- cubic CaF₂ [Fm-3m, cubic], cobalt dopant on a calcium site (CoCa), sublattice concentration 1/8: DFT (PBEsol) total magnetic moment per cell 3 μ_B, maximum local spin moment 2.639 μ_B
- trigonal La₂PbCl₂ [P-3m1, trigonal], neutral lead vacancy defect (VPb), periodic cell with 30 atoms: r²SCAN+rVV10 (remark: doubtful) total magnetic moment per cell 0.221 μ_B, maximum local spin moment 0.017 μ_B
- monoclinic ordered Ga₀.₅Al₀.₅As₀.₈₇₅Sb₀.₁₂₅ [Cm, monoclinic], neutral arsenic vacancy defect (VAs) (site 3 of 7), periodic cell with 32 atoms: DFT (PBEsol) (remark: doubtful) total magnetic moment per cell 0.444 μ_B, maximum local spin moment 0.075 μ_B
- Li4Mn2Br7Cl [Imm2], far pair: mBEEF total magnetic moment per cell 20 μ_B, maximum local spin moment 4.564 μ_B
- α-MoTe₂, aluminum dopant on a molybdenum site (AlMo), sublattice concentration 1/8: PBEsol+SOC (remark: doubtful: the moment doesn't fit the electron count, so bands are partly filled on this k-mesh) total magnetic moment per cell 0.791 μ_B, maximum local spin moment 0.175 μ_B, highest atom-resolved orbital moment mL in absolute value 0.029 μ_B
- FeSi-type RuSi [P2₁3, cubic], chromium dopant on a ruthenium site (CrRu), sublattice concentration 1/16: DFT-LDA total magnetic moment per cell 2 μ_B, maximum local spin moment 1.261 μ_B
- rhombohedral Mg₅ZnO₆ [R32, rhombohedral], phosphorus dopant on an oxygen site (PO) (site 1 of 3), sublattice concentration 1/24: r2SCAN meta-GGA total magnetic moment per cell 1 μ_B, maximum local spin moment 0.423 μ_B
- rhombohedral ordered CdSe₀.₁₂₅Te₀.₈₇₅ [R3m, rhombohedral], chlorine dopant on a tellurium site (ClTe) (site 5 of 7), doped with 14.3% chlorine: DFT (PBEsol) (remark: doubtful) total magnetic moment per cell 0.107 μ_B, maximum local spin moment 0.029 μ_B
- BaSrSi [Pnma], Y substituting for Ba, 1 in 8: DFT (PBEsol) (remark: doubtful) total magnetic moment per cell 0.319 μ_B, maximum local spin moment 0.037 μ_B
- 1T-VS2 [P-3m1], Sn substituting for V, 1 in 9: HISS (remark: doubtful) total magnetic moment per cell 8 μ_B
- tetragonal Rb₅RhSeO₂ [P4/mmm, tetragonal], neutral rubidium vacancy defect (VRb) (13-fold site), periodic cell with 36 atoms: DFT (PBEsol) total magnetic moment per cell 7 μ_B, maximum local spin moment 0.885 μ_B
- rhombohedral AlBNP [R3m, rhombohedral], neutral phosphorus vacancy defect (VP), periodic cell with 64 atoms: rVV10 (remark: doubtful: the moment doesn't fit the electron count, so bands are partly filled on this k-mesh) total magnetic moment per cell 0.717 μ_B, maximum local spin moment 0.075 μ_B